Q: What does r2SCAN+rVV10 give for Zn_Co in CoSi4 [#139] (1 in 5)?
A: The density of states within about 0.4 eV of the Fermi energy is 0.334 states/eV per atom.

Task: estimate the r²SCAN result for a RaN2(010) slab [#15] (6.7 Å film).
Answer: density of states within about 0.2 eV of the Fermi energy 0.655 states/eV per atom

Q: What does r²SCAN give for Sc2Zr3C4 [C2/m]?
A: The density of states within about 0.4 eV of the Fermi energy is 0.357 states/eV per atom.

Q: What does rev-vdW-DF2 give for an ordered Ba0.75Sr0.25(11-20) slab [#187] (8.6 Å film)?
A: The work function φ is 2.49 eV.